{"compound": "rhombohedral AuBaMg2", "space_group": "R3m", "method": "PBEsol", "D(E) averaged from about 0.2 eV below to about 0.2 eV above EF [states/eV per atom]": 0.625, "mean carrier speed at the Fermi energy [10⁵ m/s]": 4.885, "Voigt–Reuss–Hill shear modulus [GPa]": 13.25, "Young's modulus (Voigt–Reuss–Hill average) [GPa]": 34.92, "second-order elastic constant C11 [GPa]": 66.33, "second-order elastic constant C12 [GPa]": 34.09}
{"compound": "orthorhombic BaCoSi2", "space_group": "Pmmn", "system": "(100) facet, slab thickness = 9.7 Å", "method": "rev-vdW-DF2", "D(E) averaged from about 0.2 eV below to about 0.2 eV above EF [states/eV per atom]": 0.820}
{"compound": "Ag2GaAl4", "space_group": "R-3m", "system": "(11-20) surface, 6.0 Å film", "method": "PBEsol", "D(E) averaged from about 0.2 eV below to about 0.2 eV above EF [states/eV per atom]": 0.318}
{"compound": "hexagonal CScSnZr", "space_group": "P63mc", "method": "GAM", "D(E) averaged from about 0.2 eV below to about 0.2 eV above EF [states/eV per atom]": 0.296}
{"compound": "Zr2GaC", "space_group": "R-3m", "method": "OFR2", "D(E) averaged from about 0.2 eV below to about 0.2 eV above EF [states/eV per atom]": 0.334, "mean carrier speed at the Fermi energy [10⁵ m/s]": 5.237}
{"compound": "B2 AlGd", "space_group": "Pm-3m", "system": "(110) facet, slab thickness = 7.6 Å", "method": "r²SCAN", "D(E) averaged from about 0.2 eV below to about 0.2 eV above EF [states/eV per atom]": 0.544, "spin polarisation near the Fermi level [%]": 39.83, "maximum site-projected spin moment [Bohr magnetons]": 7.030}
{"compound": "Co6FeNi2", "system": "(001)-cut slab, roughly 10 angstroms thick, using the ordered phase's crystallographic axes, outermost cobalt atoms replaced by platinum", "method": "MS-PBEl", "D(E) averaged from about 0.2 eV below to about 0.2 eV above EF [states/eV per atom]": 0.854, "spin polarisation near the Fermi level [%]": -49.75, "maximum site-projected spin moment [Bohr magnetons]": 2.888}
{"compound": "trigonal CuPdSn2", "space_group": "P-3m1", "system": "(11-20) facet, slab thickness = 8.2 Å", "method": "HSE06", "D(E) averaged from about 0.2 eV below to about 0.2 eV above EF [states/eV per atom]": 0.394}
{"compound": "cubic Co2GaGe", "space_group": "Fm-3m", "system": "(110) facet, slab thickness = 8.1 Å", "method": "LDA", "D(E) averaged from about 0.2 eV below to about 0.2 eV above EF [states/eV per atom]": 0.627, "maximum site-projected spin moment [Bohr magnetons]": 0.000}
{"compound": "rhombohedral AgGaTe2", "space_group": "R3m", "method": "rMS-RPBEl", "D(E) averaged from about 0.2 eV below to about 0.2 eV above EF [states/eV per atom]": 0.235, "mean carrier speed at the Fermi energy [10⁵ m/s]": 3.258}
{"compound": "tetragonal In2La3Zn", "space_group": "P4/mmm", "system": "(101) facet, slab thickness = 10.8 Å", "method": "MS-B86bl", "D(E) averaged from about 0.2 eV below to about 0.2 eV above EF [states/eV per atom]": 0.978}
{"compound": "tetragonal Co2NiW", "space_group": "I4/mmm", "system": "(100) facet, slab thickness = 3.6 Å", "method": "HSE06", "D(E) averaged from about 0.2 eV below to about 0.2 eV above EF [states/eV per atom]": 0.688}
{"compound": "tetragonal CoCu", "space_group": "P4/nmm", "system": "(100) facet, slab thickness = 5.4 Å", "method": "PBEsol", "D(E) averaged from about 0.2 eV below to about 0.2 eV above EF [states/eV per atom]": 1.009, "spin polarisation near the Fermi level [%]": -63.98, "maximum site-projected spin moment [Bohr magnetons]": 1.766}
{"compound": "rhombohedral Cu2IrMg4", "space_group": "R-3m", "system": "(0001) facet, slab thickness = 7.0 Å", "method": "r²SCAN+SOC", "D(E) averaged from about 0.2 eV below to about 0.2 eV above EF [states/eV per atom]": 0.584}
{"compound": "hexagonal Fe3Sc2Si", "space_group": "P63/mmc", "system": "(10-10) facet, slab thickness = 8.5 Å", "method": "PBEsol", "D(E) averaged from about 0.2 eV below to about 0.2 eV above EF [states/eV per atom]": 0.972, "spin polarisation near the Fermi level [%]": -16.50, "maximum site-projected spin moment [Bohr magnetons]": 2.196}
{"compound": "rhombohedral Ni2Ru5", "space_group": "R-3m", "system": "(11-20) facet, slab thickness = 5.3 Å", "method": "HSE06", "D(E) averaged from about 0.2 eV below to about 0.2 eV above EF [states/eV per atom]": 0.767}
{"compound": "Pt7Pd2", "space_group": "P-31m", "method": "r²SCAN", "D(E) averaged from about 0.2 eV below to about 0.2 eV above EF [states/eV per atom]": 1.800}
{"compound": "cubic AgS2", "space_group": "Pa-3", "system": "(001) facet, slab thickness = 9.2 Å", "method": "vdW-DF-cx", "D(E) averaged from about 0.2 eV below to about 0.2 eV above EF [states/eV per atom]": 0.589}
{"compound": "tetragonal CrHfN", "space_group": "P4/nmm", "system": "(100) facet, slab thickness = 9.3 Å", "method": "r²SCAN", "remark": "doubtful", "D(E) averaged from about 0.2 eV below to about 0.2 eV above EF [states/eV per atom]": 0.316, "spin polarisation near the Fermi level [%]": -12.35, "maximum site-projected spin moment [Bohr magnetons]": 3.299}
{"compound": "tetragonal CN2NbTi2", "space_group": "I4mm", "system": "(110) facet, slab thickness = 8.6 Å", "method": "HSE12+SOC", "D(E) averaged from about 0.2 eV below to about 0.2 eV above EF [states/eV per atom]": 0.248}
{"compound": "tetragonal Al5Ni3Pt2", "space_group": "P4/mmm", "system": "(110) facet, slab thickness = 8.3 Å", "method": "optPBE-vdW", "D(E) averaged from about 0.2 eV below to about 0.2 eV above EF [states/eV per atom]": 0.451}
{"compound": "monoclinic Mo5Nb", "space_group": "C2/m", "system": "(010) facet, slab thickness = 6.7 Å", "method": "r²SCAN+SOC", "remark": "doubtful", "D(E) averaged from about 0.2 eV below to about 0.2 eV above EF [states/eV per atom]": 0.899}
{"compound": "monoclinic Si4Ti2V3", "space_group": "P21/c", "system": "(010) facet, slab thickness = 6.4 Å", "method": "r²SCAN", "D(E) averaged from about 0.2 eV below to about 0.2 eV above EF [states/eV per atom]": 0.806}
{"compound": "Ir3Rh2", "space_group": "I4/mmm", "system": "(110) surface, 3.8 Å film", "method": "r²SCAN+SOC", "D(E) averaged from about 0.2 eV below to about 0.2 eV above EF [states/eV per atom]": 1.779}